DFT results

Calculations on LuGaAl$_2$O$_6$ [R3, rhombohedral] with GGA-PBE yield a CBM effective mass of 0.35 m₀.